First-principles data

tetragonal scheelite BiVO4 by GGA-PBE => calculated band-gap energy 2.20 eV